Calculations on gaseous GeH2(OH2) (name: aquadihydridogermanium) with binary-encounter-Bethe (BEB) theory on G0W0 levels//ωB97X-D3(BJ) (remark: not checked against measurements) yield an electron-impact ionisation rate coefficient for Maxwellian electrons at kT = 2 eV of 6.2e-16 m³/s, an electron-impact ionisation rate coefficient for Maxwellian electrons at kT = 3 eV of 3.6e-15 m³/s, an electron-impact ionisation rate coefficient for Maxwellian electrons at kT = 5 eV of 1.8e-14 m³/s and an electron-impact ionisation rate coefficient for Maxwellian electrons at kT = 10 eV of 7.1e-14 m³/s.
With binary-encounter-Bethe (BEB) theory on G0W0 levels//ωB97X-D3(BJ), we obtain for gaseous CdO (name: cadmium monoxide) (remark: not checked against measurements; spin-contaminated) an electron-impact ionisation rate coefficient for Maxwellian electrons at kT = 2 eV of 2.8e-16 m³/s, an electron-impact ionisation rate coefficient for Maxwellian electrons at kT = 3 eV of 1.8e-15 m³/s, an electron-impact ionisation rate coefficient for Maxwellian electrons at kT = 5 eV of 9.8e-15 m³/s and an electron-impact ionisation rate coefficient for Maxwellian electrons at kT = 10 eV of 4.6e-14 m³/s.
Calculations on gaseous TeO2F (name: fluorodioxotellurium) with binary-encounter-Bethe (BEB) theory on G0W0 levels//ωB97X-D3(BJ) (remark: not checked against measurements) yield an electron-impact ionisation rate coefficient for Maxwellian electrons at kT = 2 eV of 8.8e-17 m³/s, an electron-impact ionisation rate coefficient for Maxwellian electrons at kT = 3 eV of 9.4e-16 m³/s, an electron-impact ionisation rate coefficient for Maxwellian electrons at kT = 5 eV of 7.6e-15 m³/s and an electron-impact ionisation rate coefficient for Maxwellian electrons at kT = 10 eV of 4.6e-14 m³/s.
With binary-encounter-Bethe (BEB) theory on G0W0 levels//ωB97X-D3(BJ), we obtain for gaseous AlCl3(PH3) (name: trichloro(phosphine)aluminium) (remark: not checked against measurements) an electron-impact ionisation rate coefficient for Maxwellian electrons at kT = 2 eV of 3.4e-16 m³/s, an electron-impact ionisation rate coefficient for Maxwellian electrons at kT = 3 eV of 3.4e-15 m³/s, an electron-impact ionisation rate coefficient for Maxwellian electrons at kT = 5 eV of 2.4e-14 m³/s and an electron-impact ionisation rate coefficient for Maxwellian electrons at kT = 10 eV of 1.3e-13 m³/s.